Simulation summary

optB88-vdW run on Cu2ZnPbS2Se2 [Fmm2] finished: heat of formation = -0.44 eV atom⁻¹
PET-OMAD-S (machine-learned potential) run on Ta3V3CN2 [P3m1] finished: heat of formation = -0.85 eV atom⁻¹
r²SCAN run on intermetallic CrPt5 [P-62m] (remark: not the ground state) finished: heat of formation = -0.14 eV atom⁻¹
DFT-LDA run on calcium arsenide CaAs2 [P2_1/m] (remark: doubtful: it includes the strain energy of another functional's geometry) finished: heat of formation = -0.77 eV atom⁻¹
GGA-PBEsol run on La2NiZn [Amm2] finished: heat of formation = -0.24 eV atom⁻¹
r²SCAN run on magnesium nickel oxide Mg5NiO6 [C2/m] finished: heat of formation = -2.67 eV atom⁻¹
HSE run on ordered Hf0.5Ti0.5Cu2Al [P-6m2] (remark: doubtful: it includes the strain energy of another functional's geometry) finished: heat of formation = -0.28 eV atom⁻¹
HSE run on rhodium nickel indium boride Rh2NiInB [P4/mmm] (remark: doubtful: it includes the strain energy of another functional's geometry) finished: heat of formation = -0.53 eV atom⁻¹
OFR2 run on tin platinum selenide SnPt3Se8 [C2/m] (remark: doubtful: it includes the strain energy of another functional's geometry) finished: heat of formation = -0.43 eV atom⁻¹
GGA-PBEsol run on MgCd3O4 [P-4m2] finished: heat of formation = -1.42 eV atom⁻¹
PET-MAD-S 1.6+D3(BJ) (machine-learned potential) run on ordered Cs0.2K0.4Rb0.4F [C2/m] finished: heat of formation = -2.96 eV atom⁻¹
GGA-PBEsol run on Hf2Ta2CN [Cmmm] finished: heat of formation = -0.86 eV atom⁻¹
DFT-LDA run on ordered CdSe0.5Te0.5 [P3m1] finished: heat of formation = -0.43 eV atom⁻¹
r²SCAN+SOC run on intermetallic NbPd2 [I4/mmm] finished: heat of formation = -0.39 eV atom⁻¹
HSE run on CuIn3P2S2 [P-4m2] finished: heat of formation = -0.48 eV atom⁻¹
optB86b-vdW run on aluminum telluride AlTe [I4/mcm] (remark: doubtful: it includes the strain energy of another functional's geometry) finished: heat of formation = -0.18 eV atom⁻¹
r²SCAN+D3(BJ)-ATM run on RbCaAt3 [P63/mmc] finished: heat of formation = -1.79 eV atom⁻¹
vdW-DF2 run on Li3Sr3P2Sb [P-62m] finished: heat of formation = -1.10 eV atom⁻¹
r²SCAN run on Mn2SnS4 [Cmmm] finished: heat of formation = -0.86 eV atom⁻¹
r²SCAN+rVV10 run on intermetallic WPtCu [I4mm] finished: heat of formation = -0.04 eV atom⁻¹
r²SCAN run on InAl2BAs4 [R3m] finished: heat of formation = -0.22 eV atom⁻¹
GGA-PBEsol run on TiCr2CN2 [P3m1] finished: heat of formation = -0.70 eV atom⁻¹
r²SCAN+rVV10 run on HfReSe2Te2 [P-6m2] finished: heat of formation = -0.37 eV atom⁻¹
GGA-PBEsol run on TiPtCuZn [I-4m2] finished: heat of formation = -0.51 eV atom⁻¹
GGA-PBEsol run on calcium magnesium selenide Ca3MgSe4 [Imm2] finished: heat of formation = -1.70 eV atom⁻¹
BEEF-vdW run on intermetallic Na5Ga2 [R-3m] finished: heat of formation = -0.03 eV atom⁻¹
LAK run on V6CO2 [P-31m] (remark: doubtful: it includes the strain energy of another functional's geometry) finished: heat of formation = -1.08 eV atom⁻¹
r²SCAN run on Ti6TaSiC4 [P-6m2] finished: heat of formation = -0.84 eV atom⁻¹
r²SCAN run on intermetallic TiRu5 [Cmmm] finished: heat of formation = -0.12 eV atom⁻¹
TM run on RuRh3 [Pmmm] finished: heat of formation = 0.01 eV atom⁻¹
GGA-PBEsol run on BaSr2Ti3O9 [P4/mmm] finished: heat of formation = -3.24 eV atom⁻¹
GGA-PBEsol run on barium tin oxide Ba3Sn2O7 [Cmmm] finished: heat of formation = -2.31 eV atom⁻¹